Calculations on the (10-10) surface of ScZnIn (P-62m) (19.7 Å film) with r2SCAN+SOC yield a theoretical band gap of 0.00 eV.
Calculations on ordered Ta0.5Nb0.5NiSi2 (P4mm) with HSE06 hybrid DFT yield a theoretical band gap of 0.00 eV.
Calculations on a (001) film of SrPd4Bi2 (about 11 Å thick (on the ordered crystal's own axes), with Sb for the outermost Bi) with HSE03 yield a theoretical band gap of 0.00 eV.
With HSE06 hybrid DFT, we obtain for a Sc3Mn2PdGe3(010) slab (Amm2) (16.9 Å thin film) (remark: not the ground state) a theoretical band gap of 0.00 eV.
With HSE06 hybrid DFT, we obtain for InAl2Sb3 (Cc) a theoretical band gap of 1.58 eV.
With HISS+SOC, we obtain for the (11-20) surface of InAl3P2Sb2 (P3m1) (8.3 Å film) a theoretical band gap of 1.97 eV.
Calculations on an Y8Zn2In(110) slab (C2/m) (14.4 Å thin film) with optPBE-vdW yield a theoretical band gap of 0.00 eV.
Calculations on GaSI (Pmn21) with HSE06+D3(BJ) yield a theoretical band gap of 2.02 eV.
Calculations on YMn2Si2 (I4/mmm) with HSE06 hybrid DFT yield a theoretical band gap of 0.00 eV.
With GGA-PBEsol, we obtain for a BaPd2Ge(11-20) slab (R-3m) (8.7 Å thin film) a theoretical band gap of 0.00 eV.
With HSE06 hybrid DFT, we obtain for an ordered Sn0.25Ge0.75S0.5Se0.5(11-20) slab (R3m) (5.9 Å thin film) a theoretical band gap of 0.85 eV.
Calculations on a NiAlGe(110) slab (F-43m) (7.9 Å thin film) with GGA-PBEsol yield a theoretical band gap of 0.00 eV.
With HSE06 hybrid DFT, we obtain for an ordered GaP0.8Sb0.2(100) slab (I-4) (4.4 Å thin film) a theoretical band gap of 0.00 eV.
With HSE06 hybrid DFT, we obtain for Ti5RuFe4 (P4/mmm) a theoretical band gap of 0.00 eV.
In the lab, bulk YS (Fm-3m) shows a band gap of 0 eV (a metal, no gap). With r2SCAN meta-GGA, we obtain for a rock-salt yttrium monosulphide(001) slab (Fm-3m) (10.9 Å thin film) a theoretical band gap of 0.00 eV.
With HISS, we obtain for AcScTeO6 (P312) a theoretical band gap of 5.80 eV.
With PBEsol+DMFT, we obtain for a Fe4PtPd2Ni3(110) slab (P4mm) (3.7 Å thin film) a theoretical band gap of 0.00 eV.
Calculations on a RbNa2Bi(110) slab (Fm-3m) (11.3 Å thin film) with HSE06 hybrid DFT yield a theoretical band gap of 0.38 eV.
Calculations on a Ti5In(010) slab (Amm2) (7.3 Å thin film) with DFT-LDA yield a theoretical band gap of 0.00 eV.
With HSE06 hybrid DFT, we obtain for a Fe3AlGe(10-11) slab (R-3m) (4.2 Å thin film) a theoretical band gap of 0.00 eV.
Calculations on a ZrPd5Ag2(100) slab (I4/mmm) (4.0 Å thin film) with HSE12 yield a theoretical band gap of 0.00 eV.
Calculations on a KGeF3(100) slab (P21/m) (13.5 Å thin film) with sX-LDA yield a theoretical band gap of 4.42 eV.
With HSE06 hybrid DFT, we obtain for a CsK2AsO4(100) slab (I-42m) (15.9 Å thin film) a theoretical band gap of 4.43 eV.
With HSE06 hybrid DFT, we obtain for a Sr3Cu2Ga7(100) slab (C2/m) (13.7 Å thin film) a theoretical band gap of 0.00 eV.
With GGA-PBEsol, we obtain for scheelite erbium vanadate a theoretical band gap of 0.55 eV.
Calculations on IrCu6 (P-1) with HSE06 hybrid DFT yield a theoretical band gap of 0.00 eV.
With TM, we obtain for a Hf6Al2N(111) slab (Fm-3m) (20.1 Å thin film) a theoretical band gap of 0.00 eV.
Calculations on a BaMg2Si2(100) slab (I4/mmm) (11.5 Å thin film) with HSEsol yield a theoretical band gap of 0.00 eV.
Calculations on a sheet of AsSe2 (C2) (1 layer) with HSE03 yield a theoretical band gap of 2.42 eV.
Calculations on a two-dimensional structure of ordered GeSe0.25S0.25Te0.5 with HSE12 yield a theoretical band gap of 1.07 eV.
Experiment gives bulk VNi2Al (Heusler, Fm-3m) a band gap of 0 eV (a metal, no gap). Calculations on a L21 VNi2Al(110) slab (8.1 Å thin film) with r2SCAN meta-GGA yield a theoretical band gap of 0.00 eV.
With HSE12, we obtain for an ordered In0.2Al0.8As0.6Sb0.4(010) slab (Cm) (6.3 Å thin film) a theoretical band gap of 1.00 eV.